Computed values

formula	case	theory	remark	most stable charge state over the full Si bandgap [e]
Si dangling bond (backed by three Si) with added H near the interface of nitrided SiO2 on Si(001)	1.4 Å into the Si from interface 1	HISS	one site in one model; shallow levels aren't counted; a lower structure may be missing	0.00
a Si dangling bond (backed by two Si and one O) with added H near the interface of HfO2/nitrided SiO2 on Si(001)	0.4 Å into the Si from interface 4, the lower (001) face of Si against SiO2	DFT-HSE06	one site in one model; shallow levels aren't counted; a lower structure may be missing	0.00
dangling bond on nitrogen bridging two silicon atoms, with hydrogen introduced, near the interface of a Si3N4 film on (001)-oriented Si	0.6 Å into the amorphous Si3N4 from interface 2	HISS	one site in one model; shallow levels aren't counted; a lower structure may be missing	0.00
Si dangling bond (backed by two N and one O) with added SH near the interface of Si4O5N2 on Si(001)	1.9 Å into the amorphous Si4O5N2 from interface 1	HISS	one site in one model; shallow levels aren't counted; a lower structure may be missing	0.00
an O vacancy near the interface of HfO2 on Si(001)	4.2 Å into the amorphous HfO2 from interface 2, the lower (001) face of Si against HfO2, at a site bonded to 3 Hf	DFT-r2SCAN	one site in one model; shallow levels aren't counted; the defect moves or rebonds away from this site; a lower structure may be missing	2